K4PtP2S8 [P-1] was studied in r2SCAN+rVV10, where its 3p orbital population per K atom (occupied states) equals 6.0, its normalized first moment of the occupied K 3p projected density of states about the VBM equals -13.18 eV, its 5d orbital population per Pt atom (occupied states) equals 8.7, its normalized first moment of the occupied Pt 5d projected density of states about the VBM equals -2.28 eV, its 3p orbital population per P atom (occupied states) equals 2.8 and its 3p orbital population per S atom (occupied states) equals 4.7. Within r2SCAN+rVV10, monoclinic C₁₈H₁₈N₂O [P2₁, #4] is found to have a 2p orbital population per N atom (occupied states) of 3.5 and a normalized first moment of the occupied N 2p projected density of states about the VBM of -5.12 eV. tetragonal Ca₂Pd₄AuSb₃ [P4̄m2, #115] was studied in DFT (r2SCAN), where its 4d orbital population per Pd atom (occupied states) equals 9.4, its occupied Pd 4d band centre relative to EF equals -3.26 eV, its 5d orbital population per Au atom (occupied states) equals 9.8, its occupied Au 5d band centre relative to EF equals -4.36 eV, its 5s orbital population per Sb atom (occupied states) equals 1.6 and its occupied Sb 5s band centre relative to EF equals -9.92 eV. Ni7Sn [Fm-3m] was studied in DFT (r2SCAN), where its 3d orbital population per Ni atom (occupied states) equals 8.8, its occupied Ni 3d band centre relative to EF equals -2.10 eV, its 5s orbital population per Sn atom (occupied states) equals 1.4, its occupied Sn 5s band centre relative to EF equals -9.07 eV, its 5p orbital population per Sn atom (occupied states) equals 3.1 and its occupied Sn 5p band centre relative to EF equals -5.01 eV. triclinic SrPbSn₂Cl₈ [P1̄, #2] was studied in r2SCAN+rVV10, where its 6s orbital population per Pb atom (occupied states) equals 2.0, its normalized first moment of the occupied Pb 6s projected density of states about the VBM equals -6.42 eV, its 6p orbital population per Pb atom (occupied states) equals 1.2, its 5s orbital population per Sn atom (occupied states) equals 1.9, its normalized first moment of the occupied Sn 5s projected density of states about the VBM equals -4.20 eV and its 5p orbital population per Sn atom (occupied states) equals 1.4. tetragonal Sr₂Ca₂Ag [I4₁/amd, #141] was studied in DFT (r2SCAN), where its 4d orbital population per Ag atom (occupied states) equals 9.9 and its occupied Ag 4d band centre relative to EF equals -5.04 eV. Within DFT (r2SCAN), YNpAs2 [P4/mmm] is found to have a 4d orbital population per Y atom (occupied states) of 1.9, a 6d orbital population per Np atom (occupied states) of 2.3, a 5f orbital population per Np atom (occupied states) of 4.1, an occupied Np 5f band centre relative to EF of -0.75 eV, a 4s orbital population per As atom (occupied states) of 1.5 and an occupied As 4s band centre relative to EF of -10.40 eV. Within r2SCAN+U, rhombohedral Ba₄Mn₃HfO₁₂ [R3̄m, #166] is found to have a 2p orbital population per O atom (occupied states) of 5.1 and a normalized first moment of the occupied O 2p projected density of states about the VBM of -2.08 eV. Within r2SCAN+rVV10, trigonal K₂AgRhBr₆ [P3̄m1, #164] is found to have a 3p orbital population per K atom (occupied states) of 6.0, a normalized first moment of the occupied K 3p projected density of states about the VBM of -13.27 eV, a 4d orbital population per Ag atom (occupied states) of 9.9, a normalized first moment of the occupied Ag 4d projected density of states about the VBM of -2.23 eV, a 4d orbital population per Rh atom (occupied states) of 7.8 and a normalized first moment of the occupied Rh 4d projected density of states about the VBM of -2.25 eV. orthorhombic In₃Sn₂ [Immm, #71] was studied in DFT (r2SCAN), where its 5p orbital population per Sn atom (occupied states) equals 2.3 and its occupied Sn 5p band centre relative to EF equals -3.10 eV. Within DFT (r2SCAN), YSF [Pnma] is found to have a 4d orbital population per Y atom (occupied states) of 1.4, a normalized first moment of the occupied Y 4d projected density of states about the VBM of -3.48 eV, a 3p orbital population per S atom (occupied states) of 4.8, a normalized first moment of the occupied S 3p projected density of states about the VBM of -1.27 eV, a 2p orbital population per F atom (occupied states) of 5.6 and a normalized first moment of the occupied F 2p projected density of states about the VBM of -5.25 eV. Y4BiTe2Se [P2/m] was studied in r2SCAN+rVV10, where its 4d orbital population per Y atom (occupied states) equals 2.2, its 6s orbital population per Bi atom (occupied states) equals 1.5, its occupied Bi 6s band centre relative to EF equals -11.68 eV, its 6p orbital population per Bi atom (occupied states) equals 3.8, its occupied Bi 6p band centre relative to EF equals -3.05 eV and its 5s orbital population per Te atom (occupied states) equals 1.6. Within r2SCAN+rVV10, C11H16Cl2N2O2Zn [P-1] is found to have a 2p orbital population per N atom (occupied states) of 3.6, a normalized first moment of the occupied N 2p projected density of states about the VBM of -6.32 eV, a 1s orbital population per H atom (occupied states) of 0.6, a normalized first moment of the occupied H 1s projected density of states about the VBM of -6.04 eV, a 3d orbital population per Zn atom (occupied states) of 10 and a normalized first moment of the occupied Zn 3d projected density of states about the VBM of -5.35 eV. Within DFT (r2SCAN), tetragonal Ti₅InAl₄ [P4/mmm, #123] is found to have a 3d orbital population per Ti atom (occupied states) of 3.0, an occupied Ti 3d band centre relative to EF of -1.35 eV, a 5s orbital population per In atom (occupied states) of 1.0, an occupied In 5s band centre relative to EF of -6.42 eV, a 5p orbital population per In atom (occupied states) of 2.4 and an occupied In 5p band centre relative to EF of -3.32 eV. monoclinic Tl₂GeBr₄ [C2/m, #12] was studied in r2SCAN+rVV10, where its 6s orbital population per Tl atom (occupied states) equals 1.9, its normalized first moment of the occupied Tl 6s projected density of states about the VBM equals -4.12 eV, its 6p orbital population per Tl atom (occupied states) equals 0.8, its 4s orbital population per Ge atom (occupied states) equals 2.0, its normalized first moment of the occupied Ge 4s projected density of states about the VBM equals -6.32 eV and its 4p orbital population per Ge atom (occupied states) equals 1.6. Within r2SCAN+U, monoclinic Mn₃Ti₃Sn₂O₁₆ [Cm, #8] is found to have a 5p orbital population per Sn atom (occupied states) of 0.8, a normalized first moment of the occupied Sn 5p projected density of states about the VBM of -4.14 eV, a 2p orbital population per O atom (occupied states) of 4.9 and a normalized first moment of the occupied O 2p projected density of states about the VBM of -2.58 eV. La6RhIr2 [C2/c] was studied in DFT (r2SCAN), where its 5d orbital population per La atom (occupied states) equals 2.0, its occupied La 5d band centre relative to EF equals -2.02 eV, its 4f orbital population per La atom (occupied states) equals 0.2, its occupied La 4f band centre relative to EF equals -2.21 eV, its 4d orbital population per Rh atom (occupied states) equals 8.4 and its occupied Rh 4d band centre relative to EF equals -2.63 eV. Within DFT (r2SCAN), orthorhombic Li₂RuTeO₆ [Pnn2, #34] is found to have a 2p orbital population per O atom (occupied states) of 5.0 and a normalized first moment of the occupied O 2p projected density of states about the VBM of -4.25 eV. monoclinic CrTiTe₄ [P2/m, #10] was studied in r2SCAN+rVV10, where its 5p orbital population per Te atom (occupied states) equals 4.3 and its occupied Te 5p band centre relative to EF equals -2.45 eV. Within DFT (r2SCAN), monoclinic MoNiPd₄ [P2/m, #10] is found to have a 4d orbital population per Mo atom (occupied states) of 5.1, an occupied Mo 4d band centre relative to EF of -3.03 eV, a 3d orbital population per Ni atom (occupied states) of 8.8, an occupied Ni 3d band centre relative to EF of -1.60 eV, a 4d orbital population per Pd atom (occupied states) of 9.2 and an occupied Pd 4d band centre relative to EF of -3.13 eV. cubic Mg₁₂PdCu₆ [Im3̄, #204] was studied in DFT (r2SCAN), where its 4d orbital population per Pd atom (occupied states) equals 9.7, its occupied Pd 4d band centre relative to EF equals -3.41 eV, its 3d orbital population per Cu atom (occupied states) equals 9.9 and its occupied Cu 3d band centre relative to EF equals -3.32 eV. B2 HfRu [Pm-3m] was studied in DFT (r2SCAN), where its 5d orbital population per Hf atom (occupied states) equals 2.8, its occupied Hf 5d band centre relative to EF equals -3.13 eV, its 4d orbital population per Ru atom (occupied states) equals 7.4 and its occupied Ru 4d band centre relative to EF equals -2.93 eV. Ni12Ga3Sn [P4/mmm] was studied in DFT (r2SCAN), where its 5s orbital population per Sn atom (occupied states) equals 1.4, its occupied Sn 5s band centre relative to EF equals -8.60 eV, its 5p orbital population per Sn atom (occupied states) equals 2.9 and its occupied Sn 5p band centre relative to EF equals -4.67 eV. triclinic C₁₄H₁₁Cl₂NO [P1̄, #2] was studied in r2SCAN+rVV10, where its 2p orbital population per C atom (occupied states) equals 2.7, its normalized first moment of the occupied C 2p projected density of states about the VBM equals -5.70 eV, its 1s orbital population per H atom (occupied states) equals 0.7, its normalized first moment of the occupied H 1s projected density of states about the VBM equals -6.68 eV, its 2p orbital population per O atom (occupied states) equals 4.6 and its normalized first moment of the occupied O 2p projected density of states about the VBM equals -4.44 eV. Within DFT (r2SCAN), orthorhombic Mg₂CoIrP₂ [Ibam, #72] is found to have a 3d orbital population per Co atom (occupied states) of 8.0, an occupied Co 3d band centre relative to EF of -2.30 eV, a 5d orbital population per Ir atom (occupied states) of 8.1, an occupied Ir 5d band centre relative to EF of -3.74 eV, a 3p orbital population per P atom (occupied states) of 4.2 and an occupied P 3p band centre relative to EF of -4.93 eV. monoclinic Ba₂MgPt₂Sn₃ [Cm, #8] was studied in DFT (r2SCAN), where its 5p orbital population per Ba atom (occupied states) equals 6.0, its occupied Ba 5p band centre relative to EF equals -13.97 eV, its 5d orbital population per Pt atom (occupied states) equals 9.2, its occupied Pt 5d band centre relative to EF equals -3.36 eV, its 5s orbital population per Sn atom (occupied states) equals 1.6 and its occupied Sn 5s band centre relative to EF equals -7.33 eV. Within DFT (r2SCAN), tetragonal Ti₄TaPt₅ [P4/mmm, #123] is found to have a 3d orbital population per Ti atom (occupied states) of 2.9, an occupied Ti 3d band centre relative to EF of -2.15 eV, a 5d orbital population per Ta atom (occupied states) of 4.0, an occupied Ta 5d band centre relative to EF of -2.80 eV, a 5d orbital population per Pt atom (occupied states) of 8.9 and an occupied Pt 5d band centre relative to EF of -4.24 eV. orthorhombic Hf₆FePt₂ [Amm2, #38] was studied in DFT (r2SCAN), where its 5d orbital population per Hf atom (occupied states) equals 3.0, its occupied Hf 5d band centre relative to EF equals -2.12 eV, its 3d orbital population per Fe atom (occupied states) equals 7.0, its occupied Fe 3d band centre relative to EF equals -1.96 eV, its 5d orbital population per Pt atom (occupied states) equals 8.8 and its occupied Pt 5d band centre relative to EF equals -4.06 eV. rhombohedral ScMoN₂ [R3̄m, #166] was studied in DFT (r2SCAN), where its 3d orbital population per Sc atom (occupied states) equals 1.5, its occupied Sc 3d band centre relative to EF equals -4.75 eV, its 4d orbital population per Mo atom (occupied states) equals 4.4, its occupied Mo 4d band centre relative to EF equals -3.89 eV, its 2p orbital population per N atom (occupied states) equals 4.2 and its occupied N 2p band centre relative to EF equals -5.29 eV. Within r2SCAN+rVV10, monoclinic Tl₃YAc₂Te₆ [C2/m, #12] is found to have a 6s orbital population per Tl atom (occupied states) of 1.9, a normalized first moment of the occupied Tl 6s projected density of states about the VBM of -4.95 eV, a 6p orbital population per Tl atom (occupied states) of 1.0, a 4d orbital population per Y atom (occupied states) of 1.8, a 6d orbital population per Ac atom (occupied states) of 1.9 and a 5f orbital population per Ac atom (occupied states) of 0.4. Within r2SCAN+rVV10, Cr2(NH3)6(NH2)3I3 [P63/mmc] is found to have a 5p orbital population per I atom (occupied states) of 5.7 and a normalized first moment of the occupied I 5p projected density of states about the VBM of -0.94 eV. cubic Sr₃Ni₄Zn₄ [I4̄3m, #217] was studied in DFT (r2SCAN), where its 3d orbital population per Ni atom (occupied states) equals 9.1, its occupied Ni 3d band centre relative to EF equals -1.64 eV, its 3d orbital population per Zn atom (occupied states) equals 10 and its occupied Zn 3d band centre relative to EF equals -7.21 eV.